Simulation summary

tetragonal La2ScMgO (P4/mmm, tetragonal)
functional: r²SCAN
quadrupole coupling size (Sc): 47.8 MHz
highest NQR line (Sc): 10.2 MHz
field gradient Vzz (Mg): 0.58 ×10²¹ V/m²
field gradient's asymmetry (Mg): 0.00
quadrupole coupling size (Mg): 2.81 MHz
highest NQR line (Mg): 0.843 MHz

tetragonal FeAgZn2 (P4/mmm, tetragonal)
functional: r²SCAN
quadrupole coupling size (Zn): 3.42 MHz
highest NQR line (Zn): 1.03 MHz

BaCuF6 (P-1)
functional: r²SCAN
quadrupole coupling size (Cu): 73.1 MHz
highest NQR line (Cu): 36.6 MHz

rhombohedral Na2LiAsBr6 (R3, rhombohedral)
functional: r2SCAN+rVV10
quadrupole coupling size (As): 2.11 MHz
highest NQR line (As): 1.06 MHz

RbK2LaCl6 (R3)
functional: r2SCAN+rVV10
quadrupole coupling size (La): 6.55 MHz
highest NQR line (La): 1.40 MHz

C14H15ClO2S (P-1)
functional: r2SCAN+rVV10
quadrupole coupling size (Cl): 68.3 MHz
highest NQR line (Cl): 34.2 MHz

tetragonal CrPd5S (P4/mmm, tetragonal)
functional: r²SCAN
quadrupole coupling size (S): 2.48 MHz
highest NQR line (S): 1.24 MHz

SrZnPH (P4/nmm)
functional: r²SCAN
quadrupole coupling size (Zn): 1.77 MHz
highest NQR line (Zn): 0.530 MHz
field gradient Vzz (P): -0.41 ×10²¹ V/m²
field gradient's asymmetry (P): 0.00
field gradient Vzz (H): 0.00 ×10²¹ V/m²